Au on Pt's site beside a vacancy of Se in free-standing monolayer 1T-PtSe2 was studied in r2SCAN+rVV10 (remark: depends on the cell's size; not checked against measurements), where its formation energy when neutral (from fcc Au, fcc Pt and solid Se) equals 3.14 eV. As substituting for Si at the tetragonal WSi2(110)/Ta-terminated WC-type TaN(0001) coincidence interface (0.71 nm² of interface per solute atom, surface cell ratio 4:9, relative rotation 0.2°, residual TaN strain 3.1% / 2.3%) was studied in r2SCAN (remark: not checked against measurements; an idealized interface, with no sites tried inside the TaN; the host has moments that may be an artifact; the conductor would break within itself first), where its ΔEFS of a substitutional solute, bulk WSi2 site to WSi2 fracture surface (negative if bound) equals -1.33 eV. the O–Ag pair (neutral atoms, isolated) (most stable electronic state found, E = 0 for the dissociated atoms) was studied in scalar-relativistic ωB97M-V (remark: not checked against measurements), where its interatomic potential energy U(r) at r = 0.2 Å equals 7131.7 eV, its interatomic potential energy U(r) at r = 0.25 Å equals 4424.5 eV, its interatomic potential energy U(r) at r = 0.3 Å equals 2884.1 eV, its interatomic potential energy U(r) at r = 0.35 Å equals 1974.3 eV, its interatomic potential energy U(r) at r = 0.4 Å equals 1410.1 eV and its interatomic potential energy U(r) at r = 0.45 Å equals 1033.0 eV. Zn on Y's site in YAG (Y3Al5O12) (Ia-3d) was studied in r2SCAN with HSE06 band edges + a polaron self-interaction correction (remark: the host's gap may be too narrow; this method missed its lab check), where its acceptor ionization energy (-/0) equals 1.70 eV and its (-/0) charge transition level below the CBM equals 4.55 eV. the unimolecular gas-phase decomposition of Mo(CO)2(PF3) to Mo(CO)(PF3) + CO was studied in B2GP-PLYP-D3(BJ)//ωB97X-D3(BJ) (remark: not checked against measurements; a ground state's spin is unsure), where its bond dissociation energy (BDE) at 0 K equals 2.89 eV. the N–Re pair (neutral atoms, isolated) (most stable electronic state found, E = 0 for the dissociated atoms) was studied in scalar-relativistic CCSD(T) (remark: not checked against measurements), where its interatomic potential energy U(r) at r = 0.2 Å equals 8251.8 eV, its interatomic potential energy U(r) at r = 0.3 Å equals 3288.2 eV, its interatomic potential energy U(r) at r = 0.35 Å equals 2203.6 eV, its interatomic potential energy U(r) at r = 0.4 Å equals 1516.8 eV, its interatomic potential energy U(r) at r = 0.45 Å equals 1075.2 eV and its interatomic potential energy U(r) at r = 0.5 Å equals 781.0 eV. Rh(CH2CHCH2)(CO)2* → Rh(CO)2* + CH2CHCH2* on Al/Rh-terminated RhAl(110) was studied in harmonic transition-state theory on RPBE//rev-vdW-DF2, where its log10 k_fwd (s⁻¹) at 200 °C equals 6.0, its log10 k_fwd (s⁻¹) at 300 °C equals 7.3, its log10 k_fwd (s⁻¹) at 400 °C equals 8.3, its log10 of the reverse rate constant in s⁻¹ at 300 °C, per site at unit coverages equals 5.5 and its base-10 logarithm of the reactive sticking coefficient at 300 °C equals 0.0. A Si atom (bonded to 1 H at 1.70 Å and 4 Si at 2.32 to 2.46 Å; bonded to the added H; 7.9 Å into the Si from the interface) at interstitial H (charge -1; 9.0 Å into the Si from the interface) in a stack of SiO2 on (001) silicon under 1.5% in-plane biaxial compression was studied in r2SCAN ΔSCF on HSE06 geometries (remark: atoms' shifts narrowly missed their lab check; one small model of the interface; the frozen core made Si's shifts 12% too large in test molecules), where its Si 2p core-level shift relative to the mean binding energy inside defect-free Si equals -0.46 eV. Within RPBE, H at the Σ5 (210)[001] symmetric tilt grain boundary in fcc Ir (one solute atom per 0.83 nm²) (remark: the same calculation in r2SCAN missed its lab check) is found to have a lowest segregation energy, referenced to an interstitial site in bulk Ir (negative values favour segregation) of -0.82 eV. Al(CH3)Cl* dissociation to Al(CH3)* + Cl* at the (111) surface of rhodium was studied in harmonic transition-state theory on RPBE//rev-vdW-DF2 (remark: the saddle is mainly another motion than the bond's breaking), where its log10 k_fwd (s⁻¹) at 200 °C equals 10.3, its log10 k_fwd (s⁻¹) at 300 °C equals 10.6, its log10 k_fwd (s⁻¹) at 400 °C equals 10.9 and its log10 of the reverse rate constant in s⁻¹ at 300 °C, per site at unit coverages equals 10.5. Within r2SCAN+rVV10, the (010) surface of antipolar orthorhombic (Pbca) HfO2 (long axis a, with water at a chemical potential of -1.0 eV from a free molecule's energy at 0 K, lowest termination found) (remark: this method missed its lab check) is found to have a surface energy of 1.24 J/m². An O atom (neighbours Zn at 2.05 Å (which has 4 O), In at 2.13 Å (5 O), In at 2.18 Å (5 O), In at 2.27 Å (4 O); 2.99 Å from the defect) at an O vacancy (charge +1; the missing O was bonded to 3 In; nearest metals In at 2.1 Å, In at 2.2 Å, In at 2.3 Å, Zn at 2.9 Å and Ga at 3.4 Å) in amorphous InGaZnO4 (cooled at 3 K/ps) was studied in r2SCAN (remark: a learned potential made the glass; this form is never the stable one in HSE06), where its s contribution to the local spin moment in the PAW sphere equals 0.013 electrons and its p-orbital spin population in the atom's PAW sphere equals 0.064 electrons. The reaction Zn* + F* + H2(g) → ZnH* + HF(g) at a top Zn atom (originally bonded to 4 F and 1 O) on fluorinated wurtzite ZnO(10-10), with 11.9 F per nm² (1.34 nm² cell) was studied in ωB97M-V//r2SCAN+rVV10 (remark: not checked against measurements; a state may be metastable; the surface is metastable, as it has a lower form), where its ΔE_rxn for the ligand-uptake step equals 1.02 eV. Within r2SCAN, wurtzite Al0.75Sc0.25N alloyed with La at 16.7% of the cation sites ((0001) thin film under -1% biaxial strain, one quasirandom Al28Sc12La8N48 supercell) (remark: the same calculation in r2SCAN+rVV10 missed its lab check) is found to have a high-frequency relative permittivity ε∞ perpendicular to c of 5.66 and a high-frequency dielectric constant parallel to the c axis of 5.77. Within HSE06, the C_Ga defect in gallium phosphide (remark: a charge may not be stable; this method missed its lab check on levels) is found to have a zero-phonon line for hole capture in charge state 0 of 1.18 eV, a Franck–Condon shift for hole capture at charge 0 of 0.83 eV, an avg. phonon energy (h⁺ capture at q = 0) of 19 meV, a lower limit of the Huang-Rhys parameter for hole capture at q = 0 of 44.1 and a classical NMP hole-capture barrier (initial charge state 0) of 0.04 eV. Within r2SCAN+rVV10, a ferroelectric Pca2_1 HfO2(001) film sandwiched between Nb(110) electrodes under short-circuit conditions (body-centred cubic Nb strained onto a film of 8 cation planes, atomically abrupt contacts, single-domain state, zero of polarisation at cubic fluorite) (remark: not checked against measurements) is found to have a zero-field OOP polarization of the mid-film geometry (ref. cubic fluorite) of 58.1 μC/cm2, an electric displacement field at the center of the film of 58.6 μC/cm2, a perpendicular strain ε⊥ at the centre of the film, measured from bulk with the same in-plane lattice of -0.3 % and a bulk-averaged out-of-plane polar cation–anion offset Δz_bulk of 0.29 Å. Within PBEsol on HSE06 geometries, a vacancy of Si next to interstitial F in 4H-SiC (P63mc) (4H polytype, charge -1, spin 1, on the hexagonal site of Si, about Cs symmetry, nucleus: C with 4 Si at 1.87 to 1.90 Å, 2.89 Å from the atom with the most spin, mean of 2 alike) is found to have an A_iso(¹³C) of 7.50 MHz, a ¹³C anisotropic hyperfine parameter b (A∥ = a + 2b) of 1.52 MHz and a spin-up minus spin-down electron count in the atom's Voronoi cell of 0.029 electrons. the decomposition of surface-bound SiI2OCH3 to surface-bound CH3O and SiI2 on silicon-terminated TaSi2(10-12) was studied in harmonic transition-state theory on optB88-vdW//rev-vdW-DF2 (remark: the same calculation in rev-vdW-DF2 missed its lab check on barriers), where its log10 k_fwd (s⁻¹) at 200 °C equals 10.3, its log10 k_fwd (s⁻¹) at 300 °C equals 10.7, its log10 k_fwd (s⁻¹) at 400 °C equals 11.0 and its log10 of the reverse rate constant in s⁻¹ at 300 °C, per site at unit coverages equals 11.1. Within ωB97M-V//ωB97X-D3(BJ), gaseous InMe2(OMe2) (name: (dimethyl ether)dimethylindium) (remark: not checked against measurements) is found to have an adiabatic ionization energy of 5.01 eV. the layered Ruddlesden-Popper perovskite Sr4Ti3O10 (stress-free, space group Cmce) was studied in r2SCAN+rVV10 (remark: not checked against measurements; its symmetry isn't settled), where its fraction of O character at the top of the valence band equals 0.98 and its Ti-projected weight of the conduction band edge equals 0.95. Within r2SCAN+rVV10, one Zr atom on free-standing monolayer 1H-WS2 with one S vacancy in the upper face (remark: not checked against measurements) is found to have an activation energy for passing through the sheet from above, starting from the landing site of 7.06 eV and an energy barrier for penetration through the sheet from below, measured from the landing site of 3.64 eV. Within r2SCAN+rVV10, a supported Au_4 cluster on bare MgO(100) (most stable horizontal arrangement) (remark: the flat form isn't level) is found to have a minimum intra-cluster Au-Au bond length of 2.54 Å, a nearest-neighbour distance to surface O of 2.30 Å, a net atomic charge summed over the cluster, Bader method of -0.55 e, a μ_spin(cluster), Hirshfeld of 0.0 Bohr magnetons and a cluster/support interaction energy with the isolated cluster kept at its adsorbed geometry (positive for attraction) of 2.73 eV. a single Br_Mo defect on a site 0.7 Å under the stepped (321) surface of Mo (Br displaced from the lattice site after relaxation) was studied in rev-vdW-DF2 (remark: this method missed its lab check on pure metals), where its Br_Mo defect formation energy with chemical potentials fixed by gas-phase HBr minus ½ H2 for Br and the elemental solid for Mo equals -1.09 eV and its solute segregation energy (zero at the corresponding site 4.0 Å deep, negative where this site is more stable) equals -4.56 eV. Interstitial C in diamond-cubic Ge (Fd-3m) (at the measured lattice, charge 0, Cs symmetry, local vibrational mode: the 3rd highest of 3) was studied in HSE06 (remark: the ground state's spin is unsure), where its harmonic wavenumber for a supercell of 64 lattice sites with single-k-point sampling equals 320 1/cm. The reaction [S]* + Hf(OiPr)4 → OiPr* + [S]Hf(OiPr)3* (Hf(OiPr)4 = tetraisopropoxohafnium) at a full inhibitor layer of butanethiol (bound by BuSH → C4H9* + S* + ½ H2; 2.7 per nm²) on bare W(110) (1.48 nm² cell) was studied in rev-vdW-DF2//r2SCAN+rVV10 (remark: not checked against measurements; an unconfirmed saddle), where its transition-state level, with the zero of energy at the separated reactants equals 0.31 eV. The reaction Ru(EtCp)(dmpd) → Ru(dmpd)* + EtCp* (Ru(EtCp)(dmpd) = (2,4-dimethylpentadienyl)(ethylcyclopentadienyl)ruthenium) at a full inhibitor layer of acetylacetone (enol) (bound by Hacac → C5H7O2* + ½ H2; 3.4 per nm²) on clean (100) surface of TiN (simulation cell cross-section 1.78 nm²) was studied in optB88-vdW//r2SCAN+rVV10 (remark: not checked against measurements; a surface atom is drawn up, over an unknown barrier; from a constrained structure, not a true saddle; its electronic state is in doubt), where its transition-state level, with the zero of energy at the separated reactants equals 4.83 eV, its ETS − EIS, with the adsorbed state as initial state (IS) equals 5.59 eV and its TS energy on the inhibited surface relative to that on the uninhibited surface, each at its best site equals 4.64 eV. Zr on Ga's site in zinc-blende GaAs (F-43m) (charge +1, no free-carrier scattering, 1e20 defects/cm³) was studied in r2SCAN + T-matrix and Boltzmann transport (remark: this method missed its lab check on dopants that give free carriers; the defect's scattering is probably a little low), where its mean phonon-defect scattering rate τ⁻¹ at a frequency of 0.5 THz equals 0.089 ns⁻¹, its mean phonon-defect scattering rate τ⁻¹ at a frequency of 1 THz equals 1.9 ns⁻¹, its mean phonon-defect scattering rate τ⁻¹ at a frequency of 1.5 THz equals 19 ns⁻¹, its mean phonon-defect scattering rate τ⁻¹ at a frequency of 2 THz equals 110 ns⁻¹, its mean phonon-defect scattering rate τ⁻¹ at a frequency of 3 THz equals 43 ns⁻¹ and its mean phonon-defect scattering rate τ⁻¹ at a frequency of 4 THz equals 6.5 ns⁻¹. Within PBEsol, Sc-doped polar orthorhombic HfO2 (Pca2₁) with Sc on 6.25% of cation sites and charge-compensating vacancies on 1.56% of O sites ((111) thin film under +3% biaxial strain, one quasirandom Hf30Sc2O63 supercell) (remark: not checked against measurements) is found to have an a lattice parameter of 5.288 Å, a lattice constant b of 5.078 Å and a lattice parameter c of 5.102 Å. Tetrakis(dimethylamido)hafnium adsorbed on amorphous TiO2 film surface with an areal OH density of 4.1/nm² (simulation cell cross-section 1.46 nm²) was studied in optB88-vdW//r2SCAN+rVV10 (remark: not checked against measurements; one patch of a glass that a learned potential made), where its adsorption energy for molecular (undissociated) adsorption, negative if favorable equals -2.36 eV. The Ca_In defect in bixbyite indium oxide (Ia-3, cubic) (1 × 10²⁰ cm⁻³ defects in the -1 charge state on C2 indium sites, excluding phonon scattering by free carriers) was studied in HSE06 (partly with r2SCAN force constants) + T-matrix and Boltzmann transport (remark: the same calculation in r2SCAN missed its lab check on dopants that give free carriers; the defect's scattering is probably a little low), where its lattice thermal conductivity κL at room temperature including only the force-constant perturbation of the defect equals 12.4 W/m·K. Within BEEF-vdW on rescaled rev-vdW-DF2 geometries, Ir_Sc in Al3Sc(111) (Al/Sc-terminated, site depth 4.9 Å) (remark: the same calculation in rev-vdW-DF2 missed its lab check on pure metals) is found to have a substitution energy E_sub (Ir on the Sc site, elemental solid reference states) of 1.29 eV. Within r2SCAN, a single Al impurity atom in amorphous BN with sp² bonding (defect charge +3, energetically preferred site of each cell, arithmetic mean over cells) (remark: the glass is a bond-switching model) is found to have an atoms-in-molecules (AIM) charge on Al of 2.51 e and a total magnetization of 0 Bohr magnetons.